Calculated properties

B2NP (R3m), (11-20) surface, 10.1 Å film / rSCAN / VBM depth below vacuum 5.0 eV
InAlN2 (R3m), S substituting for N (next to 1 Al and 3 In), 1 in 14 / LDA (remark: doubtful: it includes the strain energy of another functional's geometry) / substitution energy 2.0 eV